[DFT-r2SCAN] NbCoIr2 in No. 38: mean Bader atomic volume of niobium = 11.6 Å3, mean Bader atomic volume of cobalt = 11.3 Å3, mean Bader atomic volume of iridium = 16.8 Å3
[DFT-r2SCAN] Aurivillius-phase Bi2W2O9 in No. 60: mean Bader atomic volume of bismuth = 18.2 Å3, mean Bader atomic volume of tungsten = 9.0 Å3, mean Bader atomic volume of oxygen = 13.5 Å3
[r²SCAN+rVV10] C24H12B2N4O4 in No. 2: mean Bader atomic volume of carbon = 10.0 Å3, mean Bader atomic volume of hydrogen = 6.4 Å3, mean Bader atomic volume of boron = 5.9 Å3, mean Bader atomic volume of oxygen = 17.0 Å3, mean Bader atomic volume of nitrogen = 21.6 Å3
[DFT-r2SCAN] YNiSn3 in No. 107: mean Bader atomic volume of yttrium = 18.8 Å3, mean Bader atomic volume of nickel = 16.4 Å3, mean Bader atomic volume of tin = 27.2 Å3
[DFT-r2SCAN] GaAlO3 in No. 155: mean Bader atomic volume of gallium = 6.9 Å3, mean Bader atomic volume of aluminum = 3.2 Å3, mean Bader atomic volume of oxygen = 11.7 Å3
[DFT-r2SCAN] V2Rh9Pt in No. 123: mean Bader atomic volume of vanadium = 9.0 Å3, mean Bader atomic volume of rhodium = 14.4 Å3, mean Bader atomic volume of platinum = 16.0 Å3
[r²SCAN+U] CrF3 in Pnma: mean Bader atomic volume of chromium = 7.5 Å3, mean Bader atomic volume of fluorine = 13.4 Å3
[DFT-r2SCAN] CaFe2Al9 in No. 191: mean Bader atomic volume of calcium = 15.9 Å3, mean Bader atomic volume of iron = 33.6 Å3, mean Bader atomic volume of aluminum = 13.6 Å3
[DFT-r2SCAN] LaZnAl11O19 in P63mc: mean Bader atomic volume of lanthanum = 17.5 Å3, mean Bader atomic volume of zinc = 9.7 Å3, mean Bader atomic volume of aluminum = 3.2 Å3, mean Bader atomic volume of oxygen = 12.4 Å3
[DFT-r2SCAN] TiCoRhIr in No. 47: mean Bader atomic volume of titanium = 8.6 Å3, mean Bader atomic volume of cobalt = 11.1 Å3, mean Bader atomic volume of rhodium = 15.9 Å3, mean Bader atomic volume of iridium = 18.2 Å3
[DFT-r2SCAN] Hf4InGe7 in No. 119: mean Bader atomic volume of hafnium = 14.6 Å3, mean Bader atomic volume of indium = 19.3 Å3, mean Bader atomic volume of germanium = 20.1 Å3
[DFT-r2SCAN] RaPb2AtF5 in No. 129: mean Bader atomic volume of radium = 26.2 Å3, mean Bader atomic volume of lead = 23.2 Å3, mean Bader atomic volume of astatine = 49.1 Å3, mean Bader atomic volume of fluorine = 14.1 Å3
[DFT-r2SCAN] ordered Sr0.5Ca0.5B6 in No. 225: mean Bader atomic volume of strontium = 16.5 Å3, mean Bader atomic volume of calcium = 13.3 Å3, mean Bader atomic volume of boron = 9.5 Å3
[r²SCAN+rVV10] Ra4PbS5 in No. 79: mean Bader atomic volume of radium = 32.0 Å3, mean Bader atomic volume of lead = 29.1 Å3, mean Bader atomic volume of sulfur = 36.6 Å3
[r²SCAN+rVV10] K2Li2CeSe4 in No. 12: mean Bader atomic volume of potassium = 22.2 Å3, mean Bader atomic volume of lithium = 3.6 Å3, mean Bader atomic volume of cerium = 19.5 Å3, mean Bader atomic volume of selenium = 40.7 Å3
[DFT-r2SCAN] Sc2SbS in No. 62: mean Bader atomic volume of scandium = 11.6 Å3, mean Bader atomic volume of antimony = 38.7 Å3, mean Bader atomic volume of sulfur = 26.3 Å3
[r²SCAN+rVV10] Ba3As2 in R-3c: mean Bader atomic volume of barium = 35.0 Å3, mean Bader atomic volume of arsenic = 56.0 Å3
[r²SCAN+rVV10] Rb3U3NpS8 in No. 166: mean Bader atomic volume of rubidium = 28.5 Å3, mean Bader atomic volume of uranium = 21.1 Å3, mean Bader atomic volume of neptunium = 20.9 Å3, mean Bader atomic volume of sulfur = 33.0 Å3
[r²SCAN+rVV10] C4H4O2N2 in No. 14: mean Bader atomic volume of carbon = 9.8 Å3, mean Bader atomic volume of hydrogen = 4.9 Å3, mean Bader atomic volume of oxygen = 16.8 Å3, mean Bader atomic volume of nitrogen = 8.8 Å3
[r²SCAN+rVV10] CsAuBr2Cl6 in No. 1: mean Bader atomic volume of cesium = 38.0 Å3, mean Bader atomic volume of gold = 19.8 Å3, mean Bader atomic volume of bromine = 33.5 Å3, mean Bader atomic volume of chlorine = 29.7 Å3
[r²SCAN+rVV10] K3Pb2PaS6 in No. 12: mean Bader atomic volume of potassium = 21.2 Å3, mean Bader atomic volume of lead = 25.1 Å3, mean Bader atomic volume of protactinium = 19.0 Å3, mean Bader atomic volume of sulfur = 32.8 Å3
[DFT-r2SCAN] Na3Mg2RhO6 in No. 12: mean Bader atomic volume of sodium = 7.6 Å3, mean Bader atomic volume of magnesium = 4.6 Å3, mean Bader atomic volume of rhodium = 10.4 Å3, mean Bader atomic volume of oxygen = 14.1 Å3
[DFT-r2SCAN] V4RuIr3 in No. 26: mean Bader atomic volume of vanadium = 9.0 Å3, mean Bader atomic volume of ruthenium = 16.5 Å3, mean Bader atomic volume of iridium = 18.8 Å3
[r²SCAN+rVV10] Cs2Nb3O5Cl7 in No. 15: mean Bader atomic volume of cesium = 36.2 Å3, mean Bader atomic volume of niobium = 10.0 Å3, mean Bader atomic volume of oxygen = 15.3 Å3, mean Bader atomic volume of chlorine = 31.2 Å3